First-principles data

| Formula | Symmetry | Case | Theory | Result |
|---|---|---|---|---|
| Mg2Pd4In3 | P-3m1 | - | r2SCAN | lattice constant a 4.570 Å; unit-cell edge length c 8.686 Å; density 8.655 g/cm3; average nearest-neighbor distance 2.739 Å; smallest interatomic separation 2.720 Å |
| CoGaSn | F-43m | Cu_Ga, substitution level 1/8 | r2SCAN | lattice constant a 5.865 Å; mean distance between the dopant and its 4 nearest neighbours 2.563 Å; per-atom volume change ΔV/V_0 -0.630 % |